crystal & space group & method & cell volume per atom [Å^3/atom] \\
\hline
Co$_3$ScP$_2$ & C2/m, No. 12 & r2SCAN & 12 \\
Ir$_2$TaMg & Fm$\bar{3}$m, No. 225 & r2SCAN & 16 \\
Al$_9$Co$_2$Y$_3$ & Immm, No. 71 & r2SCAN & 18 \\
GaNb3O9 & Pmc21 & r2SCAN & 12 \\